DFT results

We ran MACE-MPA-0 (machine-learned potential) on K2NiF4-type distrontium ruthenate and found that its E_form is -2.2 eV atom⁻¹.
We ran r2SCAN meta-GGA on Ti2CSi MAX phase and found that its atomic volume is 13 A^3/atom.